Calculated properties

Within DFT-LDA, intermetallic Ta₂Pd₂AlIn [P4̄m2] is found to have a formation energy from the elements of -0.20 eV atom⁻¹.

Within r2SCAN meta-GGA, intermetallic FeCo₂Rh [I4̄m2] is found to have a density of states within about 0.2 eV of the Fermi energy of 0.703 states/eV per atom, a mean Fermi speed of 3.944 10⁵ m/s, an electron spin polarization in an energy window around E_F of -58.44 % and a largest atomic spin magnetic moment of 3.078 μ_B.

Within PBEsol+DMFT, the manganese mercury iodide MnHgI₂ [C2/m] is found to have a maximum long-time d-shell magnetic moment in the paramagnetic phase of 4.856 μ_B and a largest instantaneous d-shell magnetic moment of 4.871 μ_B.

the barium vanadium manganese phosphide BaVMnP₂ [I4̄m2] was studied in DFT (PBEsol) (remark: doubtful), where its average volume per atom equals 18.6 Å³ per atom.

Within HSE12, titanium nitride bromide [R3̄m] (+1.5% biaxial strain in the (0001) plane) is found to have a computed band gap of 1.80 eV.

Ti₂WS₂Se₄ [P3m1] was studied in r2SCAN+D3(BJ), where its cell parameter a equals 3.354 angstrom, its unit-cell edge length c equals 19.50 angstrom, its ρ_calc equals 5.763 g/cm^3 and its mean nearest-neighbor separation equals 2.505 angstrom.

Within HSE06+D3(BJ), Mo₃NbSe₆Te₂ [P3m1] (at 6 GPa) is found to have a computed band gap of 0.00 eV.

the lead mercury sulfide PbHgS₂ [I4̄2d] was studied in AM05, where its computed min. direct gap equals 1.304 eV.

Within SOGGA, intermetallic MgIrRhAl [F4̄3m] (+1% biaxial strain in the (001) plane) is found to have a density of states within about 0.2 eV of the Fermi energy of 0.270 states/eV per atom, a mean Fermi speed of 9.160 10⁵ m/s, a total energy per atom referenced to zero strain of 2.877 meV atom⁻¹ and a mean in-plane normal stress in the tension-positive convention of 3.452 GPa.

Within DFT-LDA, Ga₂In₅SbN₈ [P3m1] (remark: doubtful: it includes the strain energy of another functional's geometry) is found to have a formation energy from the elements of -0.31 eV atom⁻¹.

Within SevenNet-l3i5 (machine-learned potential), YSc4GaN6 [P2/m] (+4.5% uniaxial strain along [100]) is found to have a total energy per atom referenced to zero strain of 19.86 meV atom⁻¹ and a σ_uniaxial (tensile > 0) of 11.53 GPa.

intermetallic CoPt₂ [I4₁/amd] (spins alternating (110) planes) was studied in r2SCAN meta-GGA, where its average volume per atom equals 14.2 Å³ per atom.

intermetallic MoRu₄Al₃ [P4/mmm] was studied in HISS, where its bulk modulus equals 267 GPa.

intermetallic Mo₁₆AgAu [C2/m] (+1.6% uniaxial strain along [100]) was studied in SOGGA, where its density of states within about 0.4 eV of the Fermi energy equals 0.868 states/eV per atom.

Within DFT (PBEsol), the lead germanide PbGe₃ [P4̄m2] (on the lattice of SnGe3) is found to have a softest optical mode frequency at q = 0 (negative if unstable) of 37.89 cm-1.

CsClF₆ [R3̄] was studied in PBEsol+D3 (remark: doubtful), where its direction-averaged hole mass m_h (harmonic mean) equals 4.211 m0.